Formula & Symmetry & Case & Theory & Mean bond length d_B–Si from the defect B to its 3 nearest Si atoms (64-atom host supercell, 1×1×1 k-mesh) [Å] & Mean bond length d_S–Si from the defect S to its 3 nearest Si atoms (64-atom host supercell, 1×1×1 k-mesh) [Å] \\
\hline
diamond cubic Si & Fd-3m & defect pair of substitutional S and substitutional B, C3v-symmetric defect, net charge 0 & HSE06 at r²SCAN's lattice & 2.024 & 2.333 \\